single gas-phase pair of neutral Al and Pt atoms, head-on approach along the lowest potential curve found, at the stated c.m. energy by scalar-relativistic PBE0 (remark: not checked against measurements) → distance of closest approach (at 300 eV) 0.796 Å, distance of closest approach (at 1000 eV) 0.564 Å, distance of closest approach (at 3000 eV) 0.3927 Å
Ru₂Si [Pnma, No. 62], vacancy on the Ru sublattice, Wyckoff 4c site of Ru, shortest interatomic distance 2.44 Å (to Si) by LAK + defect scattering theory (remark: not checked against measurements) → residual resistivity in the dilute limit (averaged over directions) 48.5 μΩ cm per at.%